When VFe5Rh6 in P2/m is calculated with DFT-r2SCAN, the enthalpy of formation is -0.24 eV atom⁻¹.
When the 193Ir Mössbauer spectrum of Ti2Ir5Si in Pbam is calculated with DFT-r2SCAN, the mean isomer shift δ with respect to metallic iridium is 0.30 mm/s.